Within r²SCAN, Ni substitution for Si at the (111) TB in MnP-type NiSi (1 antisite/1.14 nm²) (remark: not checked against measurements; the antisite atom relaxes over 1 Å off that site) is found to have a solute binding energy at the most stable site relative to a substitutional site in bulk NiSi, negative if bound of -0.94 eV.